Relaxed structures from a DFT study of the reaction RhCp(CO)2* → Rh(CO)2* + (Cp)* on Rh(211) precovered with 7.9 O per nm²

They can include metastable forms and reference structures, such as a clean host or a free molecule. Learned potentials proposed many of the starting structures, and made any amorphous part.

A slab (O14Rh120), relaxed in rev-vdW-DF2 with the first 60 atoms held:
134
Lattice="13.4753 0 0 -2.6951 13.2031 0 0 0 25" pbc="T T F"
Rh 6.738 0 6
Rh -0.27 1.32 6
Rh 6.199 2.641 6
Rh -0.808 3.961 6
Rh 5.66 5.281 6
Rh -1.347 6.601 6
Rh 5.121 7.922 6
Rh -1.887 9.242 6
Rh 4.582 10.562 6
Rh -2.426 11.883 6
Rh 2.156 0.44 6.778
Rh 8.624 1.76 6.778
Rh 1.617 3.081 6.778
Rh 8.085 4.401 6.778
Rh 1.078 5.721 6.778
Rh 7.546 7.042 6.778
Rh 0.539 8.362 6.778
Rh 7.007 9.682 6.778
Rh 0 11.002 6.778
Rh 6.468 12.323 6.778
Rh 11.05 0.88 7.556
Rh 4.043 2.2 7.556
Rh 10.511 3.521 7.556
Rh 3.504 4.841 7.556
Rh 9.972 6.161 7.556
Rh 2.965 7.482 7.556
Rh 9.433 8.802 7.556
Rh 2.426 10.122 7.556
Rh 8.894 11.443 7.556
Rh 1.887 12.763 7.556
Rh 0 0 8.334
Rh 6.468 1.32 8.334
Rh -0.539 2.641 8.334
Rh 5.929 3.961 8.334
Rh -1.078 5.281 8.334
Rh 5.39 6.601 8.334
Rh -1.617 7.922 8.334
Rh 4.851 9.242 8.334
Rh -2.156 10.562 8.334
Rh 4.312 11.883 8.334
Rh 8.894 0.44 9.112
Rh 1.887 1.76 9.112
Rh 8.355 3.081 9.112
Rh 1.347 4.401 9.112
Rh 7.816 5.721 9.112
Rh 0.808 7.042 9.112
Rh 7.277 8.362 9.112
Rh 0.27 9.682 9.112
Rh 6.738 11.002 9.112
Rh -0.269 12.323 9.112
Rh 4.312 0.88 9.89
Rh 10.78 2.2 9.89
Rh 3.773 3.521 9.89
Rh 10.241 4.841 9.89
Rh 3.234 6.161 9.89
Rh 9.702 7.482 9.89
Rh 2.695 8.802 9.89
Rh 9.163 10.122 9.89
Rh 2.156 11.443 9.89
Rh 8.624 12.763 9.89
Rh 13.191 1.337 10.642
Rh 12.108 6.617 10.643
Rh 5.118 7.905 10.635
Rh -1.885 9.257 10.624
Rh 11.045 11.896 10.614
Rh 4.024 13.176 10.65
Rh 6.189 2.613 10.674
Rh 12.649 3.984 10.669
Rh 5.658 5.258 10.654
Rh 4.582 10.526 10.666
Rh 2.126 0.468 11.42
Rh 1.595 3.099 11.402
Rh 8.078 4.392 11.409
Rh 1.042 5.73 11.449
Rh 7.54 7.034 11.39
Rh 0.543 8.374 11.374
Rh -0.01 11.008 11.424
Rh 6.468 12.3 11.367
Rh 8.571 1.748 11.458
Rh 6.993 9.663 11.482
Rh 10.49 3.51 12.148
Rh 11.028 0.862 12.166
Rh 4.003 2.221 12.174
Rh 3.489 4.85 12.184
Rh 9.939 6.149 12.2
Rh 2.957 7.496 12.186
Rh 9.463 8.803 12.156
Rh 2.419 10.135 12.157
Rh 8.904 11.436 12.154
Rh 1.852 12.763 12.171
Rh 13.456 0.018 12.979
Rh 12.852 2.673 13.016
Rh 5.858 3.868 13.038
Rh 5.402 6.507 12.967
Rh -1.616 8.05 12.982
Rh -2.164 10.649 12.977
Rh 4.34 11.751 12.997
Rh 6.451 1.188 13.07
Rh 12.356 5.391 13.079
Rh 4.916 9.126 13.095
Rh 8.925 0.332 13.726
Rh 0.828 7.143 13.738
Rh -0.359 12.398 13.684
Rh 1.752 1.788 13.844
Rh 1.242 4.537 13.836
Rh 7.41 8.305 13.838
Rh 0.228 9.856 13.848
Rh 8.343 2.9 13.891
Rh 7.872 5.596 13.898
Rh 6.817 10.889 13.887
Rh 10.783 2.029 14.474
Rh 9.362 10.085 14.488
Rh 8.727 12.789 14.475
Rh 4.182 1.048 14.58
Rh 3.711 3.68 14.551
Rh 10.261 4.627 14.628
Rh 3.368 6.46 14.644
O 6.48 6.762 14.613
Rh 9.962 7.275 14.635
Rh 2.67 9.068 14.607
Rh 2.201 11.741 14.614
O 0.344 2.957 14.687
O 6.918 4.008 14.67
O -0.536 8.207 14.654
O 5.4 12.018 14.656
O 5.885 0.243 14.857
O 11.511 6.035 14.883
O 4.327 8.177 14.861
O 2.451 4.966 15.396
O 8.707 8.453 15.43
O 2.898 2.093 15.491
O 9.53 3.093 15.544
O 1.378 10.207 15.462
O 8.102 11.28 15.477
